Computed values

Task: estimate the HSE06-D3(BJ)//r2SCAN+rVV10 result for the etch step *InF + *O + HF(g) + H2O(g) → *InF-F + *O-H + H2O(g) (HF splitting its H-F bond over InF and O, with H2O as the proton's relay) on fluorinated bixbyite In2O3(111), with 3.4 bridging F per nm² (at a site with one In that starts bonded to O at 2.15, O at 2.16, O at 2.20, O at 2.25, O at 2.27 and F at 2.28 Å, 1.78 nm² cell) (remark: not checked against measurements; other bonds change too; the path is probably at a poor site; the product isn't quite the equation's).
Answer: net energy change from isolated reactants to isolated products -1.09 eV, reaction energy from separated reactants to adsorbed products -1.53 eV and desorption energy of the gas-phase product 0.45 eV

Q: What does PBEsol + Boltzmann transport with a constant relaxation time give for Mo3TlTe3 (P6_3/m, No. 176) (r2SCAN lattice parameters and atomic positions) (remark: the same calculation in r2SCAN missed its lab check on Hall coefficients for a constant mean free path; without dispersion, so weakly bound layers or chains may lie too far apart; its Fermi surface is small, so slight doping could change this greatly; a component's sign depends on the scattering that is assumed; so anisotropic that a polycrystal's value can lie far from the mean; numerically unsure, as it hardly conducts in one direction)?
A: The ordinary Hall coefficient R_0 at 295 K in a weak field parallel to a (negative for electron-like carriers) is 52.0 ×10⁻¹⁰ m³/C, the ordinary Hall resistivity per unit field ρ_H/B at 295 K for weak B along c (negative for electron-like conduction) is -734 ×10⁻¹⁰ m³/C and the directional mean of the ordinary Hall coefficient for ω_cτ ≪ 1 at 295 K (R_H < 0 for electrons) is -210 ×10⁻¹⁰ m³/C.

Q: What does ωB97M-V/SMD//B3LYP-D4 with 12 explicit outer waters plus a DLPNO-CCSD(T) correction found without them give for the solution-phase reaction H3PO4 + [TiO(OH)4]²⁻ → H2O + [Ti(PO4)(OH)3(H2O)]²⁻ (solvent: water) (ligand, in any protonation state: phosphate) (remark: not checked against measurements, and ωB97M-V/SMD's mean absolute error on binding constants is 1.8 log units)?
A: The log_10 K (25 °C) is 8.7.

Q: What does optB88-vdW//rev-vdW-DF2 give for *Al(C2H5)Br → *Al(C2H5) + *Br on Al3Ti(110) (Al-terminated) (remark: this method puts whole depositions too far uphill)?
A: The reaction energy relative to isolated adsorbed species, without coadsorbate interactions is 0.22 eV.

Task: estimate the DD-PBE0 on r2SCAN geometries result for amorphous Si2N2O with one added Al atom (+3 charge state, Fermi level at the middle of the gap, averaged over supercells using the most stable site in each) (remark: not checked against measurements; a learned potential made the glass; the guest binds to a flaw of the glass in some cells).
Answer: incorporation energy relative to an isolated Al atom -1.36 eV

Q: What does HSE give for a Rh-for-Ga substitution in wurtzite gallium nitride?
A: The maximum stable charge state is 2 e and the lowest stable charge state is -1 e.

Q: What does PBEsol on rescaled r2SCAN geometries give for the V_O–H complex in IrO2 (iridium oxide) (P4_2/mnm, No. 136) (H coordination: 3 Ir + 1 O, incl. E_f of the O vacancy, μ_H from H2(g), μ_O from elemental O) (remark: not checked against measurements)?
A: The dissolution energy neglecting zero-point vibrations is 2.80 eV and the solution energy including r2SCAN zero-point energy is 2.84 eV.

Task: estimate the r2SCAN+rVV10//rev-vdW-DF2 result for the dissociation step *COOH → *CO + *OH on the (110) facet of NiAl terminated by both Al and Ni (remark: not checked against measurements).
Answer: reaction energy relative to isolated adsorbed species, without coadsorbate interactions -0.65 eV

Task: estimate the ωB97M-V//ωB97X-D3(BJ) result for the gas-phase reaction SeH(NCO)⁻ → SeH⁻ + NCO (remark: not checked against measurements).
Answer: ΔE_diss(0 K) 1.90 eV

Q: What does r²SCAN give for interstitial Be in diamond cubic Si (Fd-3m) (net spin 0 μB at charge +2 and 1 μB at charge +1) (remark: this method missed its lab check)?
A: The double donor level (+1/+2) above E_v is 0.13 eV and the double donor level (+1/+2) below E_c is 0.64 eV.

Q: What does r2SCAN+rVV10 give for the reaction SiH3CH3(g) → SiH2CH3* + H* (dissociative adsorption; SiH2CH3 goes to the Si atom and H to the Ga atom) at the two atoms of one dimer (bare Si and bare Ga) on clean Si(001)-2×1 (2.36 nm² cell)?
A: The d(Si–Si) at the TS (bond formed) is 2.75 Å, the d(H–Ga) at the TS (bond formed) is 1.64 Å, the transition-state interatomic distance of the Si–H bond broken in the reaction is 1.78 Å and the minimum possible magnitude of the imaginary frequency at the saddle point is 234 cm^-1.

Q: What does r2SCAN ΔSCF give for an O atom (bonded to 3 Hf at 2.05 to 2.25 Å; 2.9 Å from the defect's centre; 4.3 Å into the amorphous HfO2 from the electrode's outer plane) at interstitial O (2.0 Å into the amorphous HfO2 from the electrode's outer plane) in a stack of amorphous HfO2 and amorphous SiO2 between TiN(001) electrodes with 1.7 more O per nm² (remark: atoms' shifts narrowly missed their lab check; one small model of the interface; includes a wider rearrangement of the stack; atoms move off their sites; the shift's zero is unsure by a few tenths of an eV)?
A: The O 1s CLS vs. the mean BE 3–5.5 Å from the metal in defect-free a-HfO2 is -0.29 eV.

Q: What does optB88-vdW//rev-vdW-DF2 give for the SiHOH* fragmentation step giving OH* + SiH* on an Mo(321) slab (remark: not checked against measurements)?
A: The reaction energy relative to isolated adsorbed species, without coadsorbate interactions is -0.77 eV.

Q: What does harmonic transition-state theory on optB88-vdW//rev-vdW-DF2 give for the reaction SiBr* → Br* + Si* on Si/Ti-terminated C54-TiSi2(131) (axes a < b < c) (remark: the same calculation in rev-vdW-DF2 missed its lab check on barriers)?
A: The log10 k_f(200 °C) in s⁻¹ is 11.4, the log10 k_f(300 °C) in s⁻¹ is 11.7, the log10 k_f(400 °C) in s⁻¹ is 11.9 and the log10 of the backward rate constant in site⁻¹ s⁻¹ at 300 °C and unit coverages is -0.3.

Task: estimate the HSE result for a C-for-O substitution in alpha-alumina (R-3c, No. 167) (defect charge -1, spin magnetic moment 1 μ_B).
Answer: C–Al distance to the 2 nearest Al neighbors 1.88 Å, radial force constant k_r between C and each of its 2 nearest Al neighbours 14.7 eV/Å², carbon–aluminum separation for the 3rd to 4th closest neighbouring aluminum atoms 1.96 Å and spring constant for stretching between carbon and the 3rd to 4th closest aluminum atoms 8.3 eV/Å²

Q: What does r²SCAN give for an In atom (neighbours O at 2.09, 2.13, 2.18, 2.18, 2.19 and 2.19 Å; nearest metal Zn at 2.96 Å; 4.18 Å from the defect) at interstitial H (charge 0; as H on metal; nearest metals Zn at 1.7 Å, Zn at 1.8 Å, Ga at 2.6 Å, Ga at 3.3 Å and Zn at 3.3 Å) in underdense amorphous InGaZnO4 of density 5.53 g/cm³ (remark: a learned potential made the glass; this form is never the stable one in HSE06)?
A: The s contribution to the local spin moment in the PAW sphere is -0.003 electrons, the p-projected spin density integrated over the atomic PAW sphere is 0.002 electrons and the on-site d spin population (PAW sphere) is 0.005 electrons.

Task: estimate the ωB97M-V/SMD//B3LYP-D4 result for the In-N bond-breaking step in wet etching by aqueous OH⁻ (with InN in alkali modeled as the [In(OH)3-NH2]⁻ cluster) (3 extra explicit H2O, [etchant] = 1 M, hydrolysis pathway) (remark: this method missed its lab check; continuum solvation is poor at so high a charge; the metal has fewer neighbors than in many solids, so may react far more easily than its film; the metal may hold too few waters; ωB97M-V's barriers on metals are below measured ones).
Answer: Δ‡G at 25 °C (greatest increase from the reactants or any preceding local minimum) 22.1 kJ/mol and log₁₀(k_TST/s⁻¹) per bond (25 °C, [etchant] = 1 M) 8.9

Task: estimate the r2SCAN with semicore states result for an O atom (bonded to 2 In and 2 Ga at 1.94 to 2.22 Å) in amorphous In-Ga-Zn oxide (In:Ga:Zn = 4:2:3) (defect-free, quenched sample 1) (remark: such values missed their lab check; a learned potential made the glass).
Answer: ¹⁷O NMR quadrupolar coupling parameter C_Q 2.88 MHz

Task: estimate the LAK on r2SCAN geometries result for an O atom (of a hydroxyl; neighbours Ga at 1.92 Å (which has 4 O), Ga at 1.93 Å (5 O); H at 0.968 Å; 0.97 Å from the defect) at interstitial H (charge +1; as a hydroxyl; nearest metals Ga at 2.5 Å, Ga at 2.6 Å, Ga at 2.9 Å, Ga at 3.0 Å and Ga at 3.3 Å) in amorphous Ga2O3 (remark: such values missed their lab check; a learned potential made the glass; the sign means little, as η is near 1).
Answer: ¹⁷O NMR quadrupolar coupling parameter C_Q -7.27 MHz and asymmetry parameter of the nuclear quadrupole interaction 0.99

Q: What does rev-vdW-DF2 give for the Al3Sc(111) surface reaction AlH(N(CH3)3) → Al(N(CH3)3) + H (Al/Sc termination, all species adsorbed) (remark: this method missed its lab check)?
A: The reaction barrier measured from the adsorbed reactant is 0.31 eV.

Task: estimate the r2SCAN + transition-state theory with a kT/h prefactor result for an O vacancy near the interface of amorphous Al2O3 on amorphous InGaZnO4 (1.2 Å into the amorphous Al2O3 from interface 1, total charge +1, reaction: H in the O vacancy → the vacancy + H on a nearby anion) (remark: one path at one site in one model; the products have a lower arrangement; not checked against measurements).
Answer: log10 of the ZPE-corrected reverse rate constant in s⁻¹ at 125 °C 4.8 and log10 of the ZPE-corrected reverse rate constant in s⁻¹ at 400 °C 8.4

Task: estimate the r2SCAN+rVV10 result for SiH2(NMe2)2 adsorbed on amorphous SiO2 with 4.1 OH per nm² (molecularly adsorbed at 0.69 per nm²) (remark: one small patch, and a learned potential made the glass; the surface is metastable, as it has a lower form).
Answer: net Bader charge of the adsorbate 0.13 e and vacuum level shift upon adsorption -0.22 eV

Q: What does rev-vdW-DF2//r2SCAN+rVV10 give for the reaction OH(surface) + HCl(g) → Cl(surface) + H2O(g) on m-HfO2(001) with 7.6 bridging OH nm⁻², after Cl substitution of 3.8 OH nm⁻² (simulation cell with a 1.05 nm² cross-section parallel to the surface) (remark: not checked against measurements)?
A: The average reaction energy from zero to this coverage is 0.01 eV and the mean energy change of the reaction on going from 1.9 nm⁻² to this coverage is 0.04 eV.

Q: What does optB88-vdW//rev-vdW-DF2 give for the (2 0 1) face of AlPd (P2_13, No. 198) (outer planes as cut: Pd/Pd/Al/Al at depths of 0.0/0.2/0.4/0.7 Å) (remark: not checked against measurements)?
A: The work function φ is 4.33 eV.

Task: estimate the rev-vdW-DF2 result for AlHCp adsorbed on Al-terminated RuAl(100) (remark: this method missed its lab check).
Answer: ΔE_f (vs. Al(s), CH4(g), H2(g)) 5.06 eV

Q: What does LAK + Boltzmann transport with a constant relaxation time give for NaBi (P4/mmm) (r2SCAN structure) (remark: the same calculation in r2SCAN missed its lab check on Hall coefficients for a constant mean free path; without dispersion, so weakly bound layers or chains may lie too far apart; the lattice has imaginary phonons at 295 K in one or more functionals; a component's sign depends on the scattering that is assumed; so anisotropic that a polycrystal's value can lie far from the mean)?
A: The ordinary Hall coefficient R_0 at 295 K in a weak field parallel to a (negative for electron-like carriers) is 1.09 ×10⁻¹⁰ m³/C, the ordinary Hall resistivity per unit field ρ_H/B at 295 K for weak B along c (negative for electron-like conduction) is -0.202 ×10⁻¹⁰ m³/C and the directional mean of the ordinary Hall coefficient for ω_cτ ≪ 1 at 295 K (R_H < 0 for electrons) is 0.659 ×10⁻¹⁰ m³/C.

Task: estimate the rev-vdW-DF2 result for the reaction CH3CCH* → CH3CC* + H* on Ru(10-15).
Answer: C-H bond length in the transition state (breaking bond) 1.55 Å, magnitude of the imaginary frequency at the transition state in the rigid-slab approximation 766 cm^-1, q_Bader(ads) at the TS -0.69 e and zero-point energy correction to the forward activation energy -0.09 eV

Task: estimate the r²SCAN result for an unsaturated bond on a Ga atom bonded to three N atoms, close to the interface of Si3N4 on the polar faces of GaN (0.6 Å inside GaN from interface 1, Si3N4/GaN on the (0001) Ga face) (remark: one site in one model; shallow levels aren't counted; the defect moves or rebonds away from this site).
Answer: most stable defect charge state with the Fermi energy at the valence-band maximum of GaN 1 e and charge state with the lowest formation energy for E_F at the CBM of GaN -1 e

Task: estimate the PW6B95-D3(BJ)//ωB97X-D3(BJ) result for the reactant complex of the gas-phase reaction RuCp2 + Si(OH)3(Si(OH)3) → Ru(Si(OH)3)Cp + Si(OH)3(cyclo[CHCHCHCHCH]) (singlet; second reactant: a molecular model of an oxygen vacancy, which is an Si-Si bond; surface modeled: silica) (remark: not checked against measurements).
Answer: relative enthalpy ΔH at 298 K (isolated reactants taken as zero) -43.8 kJ/mol

Q: What does RPBE//rev-vdW-DF2 give for *CH2CCH → *CH2CC + *H over Ir(211)?
A: The reaction barrier measured from the adsorbed reactant is 0.43 eV.

Task: estimate the r2SCAN+rVV10 with PBEsol's Born charges and ε∞ result for perovskite-type BaSnO3 ((111) film at 0% biaxial strain, space group Pm-3m, pseudocubic axes a ≤ b ≤ c, single domain at 0 K and fixed strain) (remark: not checked against measurements).
Answer: average static dielectric constant 18.3, out-of-plane ε(0) 18.4, ε_s along a 18.3, zero-frequency dielectric constant for E ∥ b 18.3 and c-axis static κ 18.3

Q: What does r2SCAN+rVV10 give for C-substituted Pbca ZrO2 (antipolar orthorhombic), C/(all cations) = 3.12% (0 GPa, Zr31CO64 quasirandom supercell, single configuration)?
A: The effective coordination number around C is 3.0, the mean bond distance of C to its bonded neighbours is 1.289 Å, the effective coordination number around Zr is 6.7, the mean bond distance of Zr to its bonded neighbours is 2.146 Å, the effective coordination number around O is 3.3 and the mean bond distance of O to its bonded neighbours is 2.103 Å.